{"formula": "monoclinic SnGeO4", "sg": "P21/c, no. 14", "case": "+1% equibiaxial strain in (001)", "xc": "PBEsol", "calculated minimum direct band gap [eV]": 0.931}